capacitor at V = 0 (film: wurtzite Al₀.₆₇Sc₀.₃₃N (0001), both electrodes: TiN (111) with Ti termination), 8 cation planes thick, ordered alloy with zigzag chains of the rarer cation, rock-salt TiN strained to fit the film, abrupt single-domain model, with 1/3 N removed and 1/3 O added for each outermost cation at its top interface, polarized away from the top interface, planes counted from the interface that the polarization points away from / r²SCAN+rVV10 (remark: not checked against measurements; the electrode is strained by up to 5.6%) / Bader charge averaged over the cations in cation plane 1: 2.14 e / Bader charge averaged over the cations in cation plane 2: 2.23 e / Bader charge averaged over the cations in cation plane 3: 2.23 e / Bader charge averaged over the cations in cation plane 4: 2.23 e / Bader charge averaged over the cations in cation plane 5: 2.23 e / Bader charge averaged over the cations in cation plane 6: 2.23 e
a shorted capacitor of wurtzite Ga0.67Sc0.33N (0001) between Ti-ended TiB2(0001) electrodes, 8 cation planes thick, ordered alloy with zigzag chains of the rarer cation, AlB2-type TiB2 strained to fit the film, single domain / r²SCAN+rVV10 (remark: not checked against measurements; the electrode is strained by up to 5.3%; an interface reacted) / out-of-plane polarization Pz of the film's central structure, evaluated at zero field with the nonpolar layered hexagonal phase as the reference: 118.1 μC/cm2 / out-of-plane strain ε33 at the film's midplane (reference: bulk at the same in-plane lattice): 0.5 %
an O vacancy near the interface of HfO2 on GaAs(110), 2.0 Å into the amorphous HfO2 from interface 1, the upper (110) face of GaAs against HfO2, at a site bonded to 3 Hf / HSE (remark: one site in one model; the glass itself may hold the carrier; this method missed its lab check) / thermodynamic charge transition level ε(0/-2) referenced to the GaAs valence band maximum: 1.17 eV / EC − Et (0/-2, GaAs): 0.08 eV / Fermi level above the amorphous HfO₂ VBM at which charge states 0 and -2 have equal formation energy: 4.63 eV / depth of the (0/-2) defect level below the conduction band edge of amorphous HfO₂: 0.93 eV
the reaction Si2H6* → SiH3SiH2* + H* on Si-terminated TaSi2(10-12) precovered with 7.9 CH3 per nm², 1.53 nm² cell / optB88-vdW//rev-vdW-DF2 (remark: the same calculation in rev-vdW-DF2 missed its lab check on clean surfaces' barriers; the layer has a lower arrangement that the search missed; the layer rearranges into a higher form than its reference, and a lower one may exist; the barrier may be too low, as DFT didn't follow the whole path; it binds differently on the clean surface; the clean surface's value is doubtful) / ETS(covered) − ETS(clean), both relative to the gas phase: 1.08 eV